DFT-r2SCAN run on MoRuNi2 (I-4m2) finished: length of lattice vector a = 3.691 angstrom, c = 7.340 angstrom, crystal density = 10.44 g cm⁻³, mean distance to the closest neighbouring atom = 2.602 angstrom